| Crystal | Case | Theory | Remark | Molecular adsorption energy (negative if bound) [eV] |
|---|---|---|---|---|
| clean (110) surface of molybdenum | H2 adsorbed on a full inhibitor layer of (diethylamino)trimethylsilane (bound by SiMe3(NEt2) → C4H10N* + SiC3H9*; 1.3 per nm²), in-plane cell area 1.54 nm² | r2SCAN+rVV10 | this method missed its lab check on layers' densities and losses | -0.25 |